| compound | space group | system | method | density of states within about 0.4 eV of the Fermi level [states/eV per atom] |
|---|---|---|---|---|
| Au6AgIn3 | P21/m | neutral Ag-on-In antisite (next to 7 Au and 1 In), 40-atom cell | DFT-PBEsol | 0.317 |